Calculated properties

At the PET-MAD-S 1.6+D3(BJ) (machine-learned potential) level, CaMgF4 (I4_1md) shows a formation energy referenced to the P42/mnm phases of MgF2 and CaF2 of 37.92 meV per atom.